First-principles data

- Ni-terminated δ-Ni₂Si(100) (axes b < a < c) with adsorbed cyclo[CH(SiH₃)CHCHCHCH]: RPBE//rev-vdW-DF2 (remark: the same calculation in rev-vdW-DF2 missed its lab check) adsorbate binding energy (negative = attractive) -1.58 eV, ΔE_f (vs. SiH₄(g), CH₄(g), H₂(g)) 5.09 eV
- clean Si(001)-(2×1) surface, reaction BH3(g) → BH2* + H* (dissociative adsorption) at facing atoms of two dimer rows (bare Si and bare Si), 2.36 nm² cell: transition-state theory on RPBE//r²SCAN+rVV10 (remark: r2SCAN+rVV10 missed its lab check on barriers; the path was followed in a higher electronic state) log10 of the surface reaction rate constant in s⁻¹, starting from the adsorbed state, at 400 °C 7.0, log10 of the surface reaction rate constant in s⁻¹, starting from the adsorbed state, at 600 °C 8.1, log10 of the surface reaction rate constant in s⁻¹, starting from the adsorbed state, at 800 °C 8.8, log10 of the surface reaction rate constant in s⁻¹, starting from the adsorbed state, at 1000 °C 9.3
- zinc oxide, vacancy–copper complex (V_Zn–Cu_Zn), charge 0, spin 3/2, about C1 symmetry, nucleus: Zn with 4 O at 1.94 to 2.01 Å, 4.57 Å from the atom with the most spin: HSE06 (remark: sensitive to the k-mesh) eQV_zz/h (⁶⁷Zn) 17.1 MHz, EFG asymmetry parameter η 0.39, N↑ − N↓ in the atom's Voronoi cell 0.005 electrons, s-projected spin magnetization within the atom's PAW sphere -0.005 electrons, l = 1 component of the spin population in the atom's PAW sphere -0.006 electrons, d-projected spin magnetization within the atom's PAW sphere 0.016 electrons
- Lu4Ni13C4 (space group Cmmm), r2SCAN structure, axes c < a < b: PBEsol + Boltzmann transport with a constant mean free path (remark: the same calculation in r2SCAN missed its lab check; a component's sign depends on the scattering that is assumed) ordinary Hall coefficient R_0 at 295 K in a weak field parallel to a (negative for electron-like carriers) -2.86 ×10⁻¹⁰ m³/C, ordinary low-field Hall coefficient R_H for B ∥ b at 295 K (negative for electrons) 4.88 ×10⁻¹⁰ m³/C, ordinary Hall resistivity per unit field ρ_H/B at 295 K for weak B along c (negative for electron-like conduction) 0.614 ×10⁻¹⁰ m³/C, ordinary ⟨R_H⟩ (295 K, B → 0, orientation average) 0.877 ×10⁻¹⁰ m³/C
- amorphous phase of In-Ga-Zn-O with 10:1:1 cation stoichiometry, O atom (bonded to 3 In and 1 Zn; 2.59 Å from the defect) at interstitial H (charge -1; as H on metal; nearest metals In at 2.0 Å, In at 2.0 Å, In at 2.5 Å, In at 3.0 Å and Zn at 3.1 Å): r2SCAN (remark: such values missed their lab check; a learned potential made the glass; usually not the lowest form at this charge) NQCC C_Q for ¹⁷O -2.65 MHz, EFG asymmetry parameter η 0.53
- bulk Ge (Fd-3m) containing Ga_Ge defects at a site fraction of 0.463% (2.0×10²⁰ cm⁻³), periodic array of neutral dopants, at the undoped r2SCAN lattice, no spin-orbit coupling, conduction band edge taken at L: TASK on r²SCAN geometries (remark: not checked against measurements) energy of the VBM above the Fermi level for the undoped host at the same hole concentration, assuming rigid bands 0.170 eV, Fermi-level density of states N(E_F) for the same number of holes in rigid host bands 1.9e+21 per eV per cm³
- a 6-atom Ti cluster on graphene, lowest form found, unreacted with the surface: PBEsol (remark: the same calculation in r2SCAN+rVV10 missed its lab check) energy gain per atom on clustering of isolated adatoms (positive if clustering is favorable) 1.88 eV, adatom detachment energy (one atom, final state an isolated adatom) 2.43 eV, ΔE per atom relative to bulk metal 1.84 eV, E_bind per atom, free-atom reference (positive = stable) 3.98 eV, energy to split into supported clusters of 4 and 2 atoms 2.65 eV, energy to split into supported clusters of 3 and 3 atoms 2.26 eV
- adsorbate-free Mo(110), surface Mo atom (bonded to 10 Mo, and to Cl and Ti of the adsorbate; 0.1 Å above the adsorbate-free surface's top heavy atom; one of 2 alike) beside the adsorbed product of the step TiCl2* → TiCl* + Cl* (earlier: TiCl4 dissociates at its bond to Cl, then the fragment gives Cl to the face), coverage 0.89 per nm²: r²SCAN ΔSCF on r²SCAN+rVV10 geometries (remark: its lab check passed, but had no case like this; the product may have lower forms) Mo 3d5/2 core-level binding energy relative to E_F (calibrated against one experimental peak) 227.77 eV, Mo 3d5/2 core-level shift with respect to the substrate line -0.13 eV, Mo 3d5/2 core-level shift excluding final-state screening, relative to the same line of the substrate -0.04 eV, final-state component of the Mo 3d5/2 CLS (referenced to the substrate line) -0.09 eV
- hydroxylated α-cristobalite SiO₂(101) (single silanols, 4.9 OH/nm²), band of the rock of CH3 bonded to N (mixed with the symmetric N-C stretch of CH3 bonded to N; the 5th highest in wavenumber of 5 such; one mode per cell) at the reacting site after the step O-H* + SiMe2(NMe2)2 → O-SiMe(NMe2)2* + CH4, 1.6 nm² cell: rev-vdW-DF2 (remark: not checked against measurements; the product may have lower forms) integrated IR absorption intensity per cell, polarised along the surface normal 29 km/mol
- tungsten disilicide (space group I4/mmm), unsupported 0.68-nm-thick nanosheet with (110) faces, made, 3 atomic layers, with 5.6 Cl atoms/nm² adsorbed in an ordered layer on the top face, 300 K, current along [1-10]: r2SCAN (remark: not checked against measurements; magnetic here, unlike the bulk, perhaps spuriously) ballistic conductance per unit width for a Fermi level shift of -0.2 eV 3.85 G₀/nm, ballistic conductance per unit width for a Fermi level shift of -0.1 eV 4.19 G₀/nm, ballistic conductance per unit width for a Fermi level shift of +0.1 eV 5.15 G₀/nm, ballistic conductance per unit width for a Fermi level shift of +0.2 eV 4.44 G₀/nm
- fluorinated bixbyite Y2O3(111), with 3.1 bridging F per nm², etch step HF(g) → F (on 3 Y) + H (on 1 O) (HF splitting its H-F bond, starting over Y and O), 1.94 nm² cell: r²SCAN+rVV10 highest occupied level of the slab relative to the vacuum level before reaction -6.08 eV, slab LUMO energy vs. vacuum before the reaction step -1.84 eV, change in surface-normal dipole per cell with products adsorbed vs. the pre-reaction surface (outward positive) -0.03 e Å
- adsorbed SiH₂OC(CF₃)(CHC(CF₃)(O)) on Ir(211): RPBE//rev-vdW-DF2 (remark: the same calculation in rev-vdW-DF2 missed its lab check; a pose with a barely broken bond is lower; some starts fell apart, so it may be short-lived) formation energy against H₂O(g), CH₄(g), SiH₄(g), HF(g) and H₂(g) 9.66 eV
- ion-pair production in the gas phase (e + FeH(CO)₄ → CO⁺ + FeH(CO)₃⁻ + e): ωB97M-V//ωB97X-D3(BJ) (remark: not checked against measurements; the double hybrid and the other functionals disagree; a ground state's spin is unsure) thermodynamic energy threshold E_thr at 0 K 13.87 eV
- Pca2₁ Hf₀.₅Zr₀.₅O₂ with 6.25% Y on cation sites, compensated by vacancies on 1.56% of O sites, (111) film at -3% biaxial strain, one quasi-random Hf15Zr15Y2O63 cell, uniform polarization reversal through the tetragonal structure: LDA (remark: not checked against measurements) energy barrier to polarisation reversal, ΔE_b 30.4 meV per formula unit, ΔE between final and initial polarization states, E_final − E_initial, with dopants kept on their original sites 18.3 meV per formula unit, P_s along c (ΔP/2) 53.7 μC cm⁻²
- dissociative electron capture by gaseous SnFCl₃ to give SnFCl₂⁻ and atomic chlorine: ωB97M-V//ωB97X-D3(BJ) (remark: not checked against measurements) thermodynamic energy threshold E_thr at 0 K -0.54 eV
- electron attachment to an isolated CF₃CH₂CH₃ molecule with dissociation into neutral CF₃CH₂ and the CH₃⁻ anion, parent molecule: 1,1,1-trifluoropropane: r²SCAN-D4//ωB97X-D3(BJ) (remark: not checked against measurements) thermodynamic energy threshold E_thr at 0 K 3.73 eV
- 1T-HfS2 (space group P-3m1), Mg on Hf's site, in the growth that favours it most, with chemical potentials relative to the elements of -3.24 eV for Mg and -5.1 eV for Hf: r²SCAN+rVV10 with HSE06 band edges (remark: not checked against measurements) formation energy at the VBM for charge state 0 2.40 eV, formation energy at the VBM for charge state -2 3.18 eV
- NaCl-type MgO–BeO superlattice with (001) orientation, 4 and 2 cation planes in turn, stress-free, space group Pmn21, pseudocubic axes a ≤ b: PBEsol on r²SCAN+rVV10 geometries (remark: not checked against measurements; the rock-salt cell is probably only metastable) ⟨Z*_aa⟩ of Mg 1.99 e, average Z*_bb(Mg) 1.99 e, mean magnesium Born dynamical charge along c 1.97 e, ⟨Z*_aa⟩ of Be 1.85 e, average Z*_bb(Be) 1.85 e, mean beryllium Born dynamical charge along c 2.04 e
- C54 TiSi2 (space group Fddd), Pt on Ti's site: RPBE (remark: not checked against measurements) minimum principal component of the elastic dipole tensor (positive = expansive) -3.0 eV, middle principal value of the elastic dipole tensor P_ij (positive = expands the crystal) -2.2 eV, elastic dipole tensor, max. principal value (> 0 for expansion) 1.8 eV
- rutile SnO2 (space group P42/mnm), Mg on Sn's site, charge -1, spin 1/2, about Cs symmetry, nucleus: Sn with 6 O at 2.06 to 2.07 Å, 4.82 Å from the atom with the most spin, mean of 2 alike: HSE06 (remark: the isotropic part lacks core polarization) a_iso(¹¹⁹Sn) 13.1 MHz, anisotropic ¹¹⁹Sn hyperfine coupling constant b (A∥ = a + 2b) -0.69 MHz
- adsorbate-free Rh(111), surface Rh atom (bonded to 9 Rh, and to Hf of the adsorbate; level with the adsorbate-free surface's top heavy atom) beside the adsorbed product of the step Hf(NMe2)4 → Hf(NMe2)3* + NMe2*, coverage 1.01 per nm²: PBEsol ΔSCF on r²SCAN+rVV10 geometries (remark: its lab check passed, but had no case like this; the product may have lower forms) Rh 3d5/2 core-level binding energy relative to E_F (calibrated against one experimental peak) 306.91 eV, Rh 3d5/2 core-level shift with respect to the substrate line -0.31 eV
- Si(CH3)3Cl(ads) on clean Ru(0001), coverage 0.99 per nm², intact: r²SCAN+rVV10 (remark: at best metastable, as a reacted form is lower in r2SCAN+rVV10) Bader charge on the adsorbate (net, positive for electron loss) 0.01 e, work function change upon adsorption -1.32 eV
- amorphous InZnO_x (In/Zn = 1/1), In atom (bonded to 5 O at 2.00 to 2.30 Å), defect-free, quenched sample 1: r²SCAN with semicore states (remark: such values missed their lab check, which had only other elements; a learned potential made the glass) nuclear quadrupole interaction constant C_Q(¹¹⁵In) -304 MHz
- Pca2₁ Hf₀.₅Zr₀.₅O₂ with 18.8% Fe on cation sites, compensated by vacancies on 4.69% of O sites, stress-free, one quasi-random Hf13Zr13Fe6O61 cell: HSE06 (remark: not checked against measurements; an electronic state is unsure) a-axis lattice constant 5.213 angstrom, cell parameter b 5.021 angstrom, c lattice parameter 5.057 angstrom